With DFT-PBEsol, we obtain for AgInGa4S4Se4 (P-42m, tetragonal) ([110], [001] shear strain component = +2.25%) (remark: without LO-TO splitting) a maximum zone-center phonon frequency (no LO-TO splitting) of 337 cm^-1.
With DFT-r2SCAN, we obtain for BaYB2O6 (R-3, rhombohedral) (remark: without LO-TO splitting) a maximum zone-center phonon frequency (no LO-TO splitting) of 1249 cm^-1.
With DFT-HSE06, we obtain for Co2ZrGe2 (I4/mmm, tetragonal) ((110)-plane biaxial strain: +1.6%, cell clamped out of plane) (remark: without LO-TO splitting) a maximum zone-center phonon frequency (no LO-TO splitting) of 333 cm^-1.
Calculations on MgPbSe2 (P-3m1, trigonal) with optB88-vdW (remark: without LO-TO splitting) yield a maximum zone-center phonon frequency (no LO-TO splitting) of 243 cm^-1.
With PET-OMat-S (machine-learned potential), we obtain for CuAgHgSnSe2Te2 (C2, monoclinic) (biaxially strained by +0.8% in the (010) plane) (remark: without LO-TO splitting) a maximum zone-center phonon frequency (no LO-TO splitting) of 189 cm^-1.
Calculations on BaMgB2O5 (C2, monoclinic) (biaxially strained by +0.5% in the (100) plane) with DFT-PBEsol (remark: without LO-TO splitting) yield a maximum zone-center phonon frequency (no LO-TO splitting) of 1354 cm^-1.
Calculations on GaSb2BAs4 (P3m1, trigonal) with PET-OMAD-S (machine-learned potential) (remark: without LO-TO splitting) yield a maximum zone-center phonon frequency (no LO-TO splitting) of 545 cm^-1.
Calculations on ZrNbGa2Sb2 (P4mm, tetragonal) with DFT-PBEsol (remark: without LO-TO splitting) yield a maximum zone-center phonon frequency (no LO-TO splitting) of 217 cm^-1.